[TASK on r2SCAN geometries] Sn-doped InP (F-43m, 3.1×10²⁰ cm⁻³, 1.56% of In sites substituted), periodic array of neutral dopants, at the undoped r2SCAN+rVV10 lattice, no spin-orbit coupling (remark: not checked against measurements; its carriers are neither clearly free nor bound; the conduction band edge is ill-defined): shift on doping of the lowest level into which the conduction band edge splits (majority spin) = -0.125 eV, spectral weight of the lowest level into which the conduction band edge splits (majority spin) = 76 %, shift on doping of the second-lowest level into which the conduction band edge splits (majority spin) = 0.230 eV, spectral weight of the second-lowest level into which the conduction band edge splits (majority spin) = 22 %
[HSE06 on r2SCAN geometries] W-doped InGaZnO₄ (R3m, 25% of In sites substituted, 3.1×10²¹ cm⁻³), crystal with Ga and Zn in separate layers, periodic array of neutral dopants, at the undoped r2SCAN lattice, no spin-orbit coupling (remark: not checked against measurements; dopant states pin the Fermi level, so the carrier count is an estimate): shift on doping of the lowest level into which the conduction band edge splits (majority spin) = -0.321 eV, spectral weight of the lowest level into which the conduction band edge splits (majority spin) = 33 %, shift on doping of the second-lowest level into which the conduction band edge splits (majority spin) = 0.326 eV, spectral weight of the second-lowest level into which the conduction band edge splits (majority spin) = 65 %
[TASK on r2SCAN geometries] GaAs (F-43m) with C on 3.7% of the As sites (8.1×10²⁰ cm⁻³), periodic array of neutral dopants, at the undoped r2SCAN lattice, no spin-orbit coupling (remark: not checked against measurements): shift on doping of the lowest level into which the conduction band edge splits = -0.269 eV, spectral weight of the lowest level into which the conduction band edge splits = 70 %, shift on doping of the second-lowest level into which the conduction band edge splits = 0.352 eV, spectral weight of the second-lowest level into which the conduction band edge splits = 27 %
[LAK on r2SCAN geometries] P63mc ZnO containing 2.6×10²¹ cm⁻³ of Ge_Zn substitutional defects (6.25% of Zn sites), periodic array of neutral dopants, at the undoped r2SCAN lattice, no spin-orbit coupling (remark: not checked against measurements; the conduction band edge is ill-defined): shift on doping of the lowest level into which the conduction band edge splits = -1.067 eV, spectral weight of the lowest level into which the conduction band edge splits = 50 %, shift on doping of the second-lowest level into which the conduction band edge splits = 1.046 eV, spectral weight of the second-lowest level into which the conduction band edge splits = 42 %
[r2SCAN meta-GGA] 4H-SiC (space group P6₃mc) with 0.781% of the C atoms replaced by P (3.8×10²⁰ cm⁻³), periodic array of neutral dopants, site beside 4 Si (quasi-cubic), at the undoped r2SCAN lattice, site symmetry 3m, no spin-orbit coupling (remark: not checked against measurements; another form is close in energy, and other methods may prefer it): shift on doping of the lowest level into which the conduction band edge splits = -0.105 eV, spectral weight of the lowest level into which the conduction band edge splits = 24 %, shift on doping of the second-lowest level into which the conduction band edge splits = -0.021 eV, spectral weight of the second-lowest level into which the conduction band edge splits = 66 %, shift on doping of the third-lowest level into which the conduction band edge splits = 0.074 eV, spectral weight of the third-lowest level into which the conduction band edge splits = 8 %
[LAK on r2SCAN geometries] C-doped InAs (F-43m, 5.6×10²⁰ cm⁻³, 3.12% of In sites substituted), periodic array of neutral dopants, at the undoped r2SCAN+rVV10 lattice, no spin-orbit coupling (remark: not checked against measurements; its carriers are neither clearly free nor bound; the conduction band edge is ill-defined): shift on doping of the lowest level into which the conduction band edge splits = -0.506 eV, spectral weight of the lowest level into which the conduction band edge splits = 60 %, shift on doping of the second-lowest level into which the conduction band edge splits = 0.564 eV, spectral weight of the second-lowest level into which the conduction band edge splits = 33 %
[TASK on r2SCAN geometries] heavily doped Ge (Fd-3m) with N substituting for 1.85% of the host atoms (8.1×10²⁰ cm⁻³), periodic array of neutral dopants, at the undoped r2SCAN lattice, no spin-orbit coupling, conduction band edge taken at L (remark: not checked against measurements; the conduction band edge is ill-defined): shift on doping of the lowest level into which the conduction band edge splits = -0.843 eV, spectral weight of the lowest level into which the conduction band edge splits = 28 %, shift on doping of the second-lowest level into which the conduction band edge splits = 0.216 eV, spectral weight of the second-lowest level into which the conduction band edge splits = 69 %
[HSE06 on r2SCAN geometries] 3C-SiC (F-43m) with Ge on 1.56% of the C sites (7.6×10²⁰ cm⁻³), periodic array of neutral dopants, at the undoped r2SCAN lattice, no spin-orbit coupling (remark: not checked against measurements): shift on doping of the lowest level into which the conduction band edge splits = -0.106 eV, spectral weight of the lowest level into which the conduction band edge splits = 33 %, shift on doping of the second-lowest level into which the conduction band edge splits = 0.028 eV, spectral weight of the second-lowest level into which the conduction band edge splits = 66 %
[LAK on r2SCAN geometries] heavily doped Ge (Fd-3m) with N substituting for 0.781% of the host atoms (3.4×10²⁰ cm⁻³), periodic array of neutral dopants, at the undoped r2SCAN lattice, no spin-orbit coupling, conduction band edge taken at L (remark: not checked against measurements): shift on doping of the lowest level into which the conduction band edge splits = -0.037 eV, spectral weight of the lowest level into which the conduction band edge splits = 69 %, shift on doping of the second-lowest level into which the conduction band edge splits = 0.033 eV, spectral weight of the second-lowest level into which the conduction band edge splits = 12 %
[LAK on r2SCAN+rVV10 geometries] bromine-doped 2H-MoSe₂ (P63/mmc) at a doping concentration of 2.0×10²¹ cm⁻³ (6.25% of Se sites), bulk layered crystal, periodic array of neutral dopants, at the undoped r2SCAN+rVV10 lattice, no spin-orbit coupling (remark: not checked against measurements; its carriers are neither clearly free nor bound; the conduction band edge is ill-defined): shift on doping of the lowest level into which the conduction band edge splits (majority spin) = -0.611 eV, spectral weight of the lowest level into which the conduction band edge splits (majority spin) = 17 %, shift on doping of the second-lowest level into which the conduction band edge splits (majority spin) = -0.186 eV, spectral weight of the second-lowest level into which the conduction band edge splits (majority spin) = 53 %, shift on doping of the third-lowest level into which the conduction band edge splits (majority spin) = 0.146 eV, spectral weight of the third-lowest level into which the conduction band edge splits (majority spin) = 14 %
[LAK on r2SCAN+rVV10 geometries] chlorine-doped 2H-MoSe₂ (P63/mmc) at a doping concentration of 2.0×10²¹ cm⁻³ (6.25% of Se sites), bulk layered crystal, periodic array of neutral dopants, at the undoped r2SCAN+rVV10 lattice, no spin-orbit coupling (remark: not checked against measurements; its carriers are neither clearly free nor bound; the conduction band edge is ill-defined): shift on doping of the lowest level into which the conduction band edge splits (majority spin) = -0.622 eV, spectral weight of the lowest level into which the conduction band edge splits (majority spin) = 14 %, shift on doping of the second-lowest level into which the conduction band edge splits (majority spin) = -0.167 eV, spectral weight of the second-lowest level into which the conduction band edge splits (majority spin) = 55 %, shift on doping of the third-lowest level into which the conduction band edge splits (majority spin) = 0.134 eV, spectral weight of the third-lowest level into which the conduction band edge splits (majority spin) = 16 %
[TASK on r2SCAN geometries] InGaZnO4 (R3m) with Sb on 6.25% of the Ga sites (7.7×10²⁰ cm⁻³), crystal with Ga and Zn in separate layers, periodic array of neutral dopants, at the undoped r2SCAN lattice, no spin-orbit coupling (remark: not checked against measurements; the conduction band edge is ill-defined): shift on doping of the lowest level into which the conduction band edge splits = -0.953 eV, spectral weight of the lowest level into which the conduction band edge splits = 43 %, shift on doping of the second-lowest level into which the conduction band edge splits = 0.471 eV, spectral weight of the second-lowest level into which the conduction band edge splits = 56 %
[HSE06 on r2SCAN geometries] P63mc 4H-SiC with 6.25% N occupancy of the C sublattice (3.0×10²¹ cm⁻³), periodic array of neutral dopants, site beside 4 Si (quasi-cubic), at the undoped r2SCAN lattice, site symmetry 3m, no spin-orbit coupling (remark: not checked against measurements; another form is close in energy, and other methods may prefer it; the conduction band edge is ill-defined): shift on doping of the lowest level into which the conduction band edge splits = -1.017 eV, spectral weight of the lowest level into which the conduction band edge splits = 25 %, shift on doping of the second-lowest level into which the conduction band edge splits = -0.098 eV, spectral weight of the second-lowest level into which the conduction band edge splits = 57 %, shift on doping of the third-lowest level into which the conduction band edge splits = 0.095 eV, spectral weight of the third-lowest level into which the conduction band edge splits = 15 %
[LAK on r2SCAN geometries] N-doped GaAs (F-43m, 6.9×10²⁰ cm⁻³, 3.12% of As sites substituted), periodic array of neutral dopants, at the undoped r2SCAN lattice, no spin-orbit coupling (remark: not checked against measurements; the conduction band edge is ill-defined): shift on doping of the lowest level into which the conduction band edge splits = -0.666 eV, spectral weight of the lowest level into which the conduction band edge splits = 49 %, shift on doping of the second-lowest level into which the conduction band edge splits = 0.198 eV, spectral weight of the second-lowest level into which the conduction band edge splits = 41 %
[LAK on r2SCAN geometries] ZnO (P63mc) with Sb on 6.25% of the Zn sites (2.6×10²¹ cm⁻³), periodic array of neutral dopants, at the undoped r2SCAN lattice, site symmetry 1, no spin-orbit coupling (remark: not checked against measurements; another form is close in energy, and other methods may prefer it): shift on doping of the lowest level into which the conduction band edge splits = -1.849 eV, spectral weight of the lowest level into which the conduction band edge splits = 14 %, shift on doping of the second-lowest level into which the conduction band edge splits = 0.675 eV, spectral weight of the second-lowest level into which the conduction band edge splits = 67 %
[r2SCAN meta-GGA] zinc-blende SiC (3C, F-43m) with 3.12% Ga substitution on the C sublattice (1.5×10²¹ dopants/cm³), periodic array of neutral dopants, at the undoped r2SCAN lattice, no spin-orbit coupling (remark: not checked against measurements): shift on doping of the lowest level into which the conduction band edge splits (minority spin) = -0.117 eV, spectral weight of the lowest level into which the conduction band edge splits (minority spin) = 31 %, shift on doping of the second-lowest level into which the conduction band edge splits (minority spin) = 0.129 eV, spectral weight of the second-lowest level into which the conduction band edge splits (minority spin) = 65 %
[LAK on r2SCAN+rVV10 geometries] hexagonal 2H-WS₂ (P63/mmc) with S sites 1.56% occupied by Cl (5.7×10²⁰ dopants/cm³), bulk layered crystal, periodic array of neutral dopants, at the undoped r2SCAN+rVV10 lattice, no spin-orbit coupling (remark: not checked against measurements; its carriers are neither clearly free nor bound; the conduction band edge is ill-defined): shift on doping of the lowest level into which the conduction band edge splits (majority spin) = -0.218 eV, spectral weight of the lowest level into which the conduction band edge splits (majority spin) = 20 %, shift on doping of the second-lowest level into which the conduction band edge splits (majority spin) = -0.094 eV, spectral weight of the second-lowest level into which the conduction band edge splits (majority spin) = 34 %, shift on doping of the third-lowest level into which the conduction band edge splits (majority spin) = -0.053 eV, spectral weight of the third-lowest level into which the conduction band edge splits (majority spin) = 22 %
[LAK on r2SCAN geometries] heavily doped Si (Fd-3m) with Bi substituting for 0.463% of the host atoms (2.3×10²⁰ cm⁻³), periodic array of neutral dopants, at the undoped r2SCAN lattice, no spin-orbit coupling (remark: not checked against measurements): shift on doping of the lowest level into which the conduction band edge splits = -0.057 eV, spectral weight of the lowest level into which the conduction band edge splits = 46 %, shift on doping of the second-lowest level into which the conduction band edge splits = -0.013 eV, spectral weight of the second-lowest level into which the conduction band edge splits = 50 %
[r2SCAN meta-GGA] Sn-doped InGaZnO₄ (R3m, 11.1% of Zn sites substituted, 1.4×10²¹ cm⁻³), crystal with Ga and Zn in separate layers, periodic array of neutral dopants, at the undoped r2SCAN lattice, no spin-orbit coupling (remark: not checked against measurements; its carriers just fill a band of the ordered array, and might be free in a random alloy): shift on doping of the lowest level into which the conduction band edge splits = -0.320 eV, spectral weight of the lowest level into which the conduction band edge splits = 90 %, shift on doping of the second-lowest level into which the conduction band edge splits = 1.676 eV, spectral weight of the second-lowest level into which the conduction band edge splits = 9 %
[r2SCAN meta-GGA] P63mc 4H-SiC with 2.08% Ga occupancy of the C sublattice (1.0×10²¹ cm⁻³), periodic array of neutral dopants, site beside 4 Si (hexagonal), at the undoped r2SCAN lattice, site symmetry 3m, no spin-orbit coupling (remark: not checked against measurements; another form is close in energy, and other methods may prefer it): shift on doping of the lowest level into which the conduction band edge splits (minority spin) = -0.103 eV, spectral weight of the lowest level into which the conduction band edge splits (minority spin) = 29 %, shift on doping of the second-lowest level into which the conduction band edge splits (minority spin) = 0.062 eV, spectral weight of the second-lowest level into which the conduction band edge splits (minority spin) = 65 %
[LAK on r2SCAN+rVV10 geometries] hexagonal 2H-WSe₂ (P63/mmc) with Se sites 1.56% occupied by N (5.0×10²⁰ dopants/cm³), bulk layered crystal, periodic array of neutral dopants, at the undoped r2SCAN+rVV10 lattice, no spin-orbit coupling (remark: not checked against measurements; its carriers are neither clearly free nor bound): shift on doping of the lowest level into which the conduction band edge splits (minority spin) = 0.044 eV, spectral weight of the lowest level into which the conduction band edge splits (minority spin) = 80 %, shift on doping of the second-lowest level into which the conduction band edge splits (minority spin) = 0.163 eV, spectral weight of the second-lowest level into which the conduction band edge splits (minority spin) = 13 %
[HSE06 on r2SCAN geometries] zinc-blende SiC (3C, F-43m) with 3.12% Sn substitution on the C sublattice (1.5×10²¹ dopants/cm³), periodic array of neutral dopants, at the undoped r2SCAN lattice, no spin-orbit coupling (remark: not checked against measurements): shift on doping of the lowest level into which the conduction band edge splits = -0.307 eV, spectral weight of the lowest level into which the conduction band edge splits = 31 %, shift on doping of the second-lowest level into which the conduction band edge splits = 0.104 eV, spectral weight of the second-lowest level into which the conduction band edge splits = 65 %
[HSE06 on r2SCAN geometries] SnO2 (P42/mnm) with Nb on 4.17% of the Sn sites (1.1×10²¹ cm⁻³), periodic array of neutral dopants, at the undoped r2SCAN lattice, no spin-orbit coupling (remark: not checked against measurements; the conduction band edge is ill-defined): shift on doping of the lowest level into which the conduction band edge splits (majority spin) = 0.069 eV, spectral weight of the lowest level into which the conduction band edge splits (majority spin) = 40 %, shift on doping of the second-lowest level into which the conduction band edge splits (majority spin) = 0.224 eV, spectral weight of the second-lowest level into which the conduction band edge splits (majority spin) = 55 %
[TASK on r2SCAN+rVV10 geometries] 2H-MoS2 (P63/mmc) with Re on 12.5% of the Mo sites (2.3×10²¹ cm⁻³), bulk layered crystal, periodic array of neutral dopants, at the undoped r2SCAN+rVV10 lattice, no spin-orbit coupling (remark: not checked against measurements): shift on doping of the lowest level into which the conduction band edge splits = -0.174 eV, spectral weight of the lowest level into which the conduction band edge splits = 43 %, shift on doping of the second-lowest level into which the conduction band edge splits = -0.054 eV, spectral weight of the second-lowest level into which the conduction band edge splits = 48 %
[HSE06 on r2SCAN geometries] S-doped GaAs (F-43m, 8.1×10²⁰ cm⁻³, 3.7% of As sites substituted), periodic array of neutral dopants, at the undoped r2SCAN lattice, no spin-orbit coupling (remark: not checked against measurements): shift on doping of the lowest level into which the conduction band edge splits = -0.304 eV, spectral weight of the lowest level into which the conduction band edge splits = 73 %, shift on doping of the second-lowest level into which the conduction band edge splits = 0.270 eV, spectral weight of the second-lowest level into which the conduction band edge splits = 26 %
[TASK on r2SCAN geometries] Ga-doped 3C-SiC (F-43m, 4.5×10²⁰ cm⁻³, 0.926% of C sites substituted), periodic array of neutral dopants, at the undoped r2SCAN lattice, no spin-orbit coupling (remark: not checked against measurements): shift on doping of the lowest level into which the conduction band edge splits (minority spin) = -0.042 eV, spectral weight of the lowest level into which the conduction band edge splits (minority spin) = 33 %, shift on doping of the second-lowest level into which the conduction band edge splits (minority spin) = 0.038 eV, spectral weight of the second-lowest level into which the conduction band edge splits (minority spin) = 66 %
[TASK on r2SCAN geometries] zinc-blende SiC (3C, F-43m) with 3.12% Sb substitution on the C sublattice (1.5×10²¹ dopants/cm³), periodic array of neutral dopants, at the undoped r2SCAN lattice, no spin-orbit coupling (remark: not checked against measurements): shift on doping of the lowest level into which the conduction band edge splits = -0.626 eV, spectral weight of the lowest level into which the conduction band edge splits = 31 %, shift on doping of the second-lowest level into which the conduction band edge splits = 0.070 eV, spectral weight of the second-lowest level into which the conduction band edge splits = 66 %
[LAK on r2SCAN geometries] ZnO (P63mc) with Sb on 2.08% of the Zn sites (8.8×10²⁰ cm⁻³), periodic array of neutral dopants, at the undoped r2SCAN lattice, site symmetry 3m, no spin-orbit coupling (remark: not checked against measurements; another form is close in energy, and other methods may prefer it): shift on doping of the lowest level into which the conduction band edge splits = -1.245 eV, spectral weight of the lowest level into which the conduction band edge splits = 21 %, shift on doping of the second-lowest level into which the conduction band edge splits = 0.314 eV, spectral weight of the second-lowest level into which the conduction band edge splits = 75 %
[HSE06 on r2SCAN geometries] O-doped InAs (F-43m, 6.6×10²⁰ cm⁻³, 3.7% of As sites substituted), periodic array of neutral dopants, at the undoped r2SCAN+rVV10 lattice, no spin-orbit coupling (remark: not checked against measurements; its carriers are neither clearly free nor bound; the conduction band edge is ill-defined): shift on doping of the lowest level into which the conduction band edge splits = -0.844 eV, spectral weight of the lowest level into which the conduction band edge splits = 53 %, shift on doping of the second-lowest level into which the conduction band edge splits = 0.598 eV, spectral weight of the second-lowest level into which the conduction band edge splits = 42 %
[HSE06 on r2SCAN geometries] zinc-blende SiC (3C, F-43m) with 6.25% Te substitution on the C sublattice (3.0×10²¹ dopants/cm³), periodic array of neutral dopants, at the undoped r2SCAN lattice, no spin-orbit coupling (remark: not checked against measurements): shift on doping of the lowest level into which the conduction band edge splits = -1.720 eV, spectral weight of the lowest level into which the conduction band edge splits = 31 %, shift on doping of the second-lowest level into which the conduction band edge splits = 0.064 eV, spectral weight of the second-lowest level into which the conduction band edge splits = 66 %
[LAK on r2SCAN geometries] tetragonal SnO₂ (P42/mnm) with 4.17% of the Sn atoms replaced by Bi (1.1×10²¹ cm⁻³), periodic array of neutral dopants, at the undoped r2SCAN lattice, no spin-orbit coupling (remark: not checked against measurements; its carriers are neither clearly free nor bound; the conduction band edge is ill-defined): shift on doping of the lowest level into which the conduction band edge splits (majority spin) = -1.093 eV, spectral weight of the lowest level into which the conduction band edge splits (majority spin) = 46 %, shift on doping of the second-lowest level into which the conduction band edge splits (majority spin) = 0.645 eV, spectral weight of the second-lowest level into which the conduction band edge splits (majority spin) = 53 %
[LAK on r2SCAN+rVV10 geometries] niobium-doped 2H-MoS₂ (P63/mmc) at a doping concentration of 2.3×10²¹ cm⁻³ (12.5% of Mo sites), bulk layered crystal, periodic array of neutral dopants, at the undoped r2SCAN+rVV10 lattice, no spin-orbit coupling (remark: not checked against measurements): shift on doping of the lowest level into which the conduction band edge splits = 0.083 eV, spectral weight of the lowest level into which the conduction band edge splits = 71 %, shift on doping of the second-lowest level into which the conduction band edge splits = 0.155 eV, spectral weight of the second-lowest level into which the conduction band edge splits = 19 %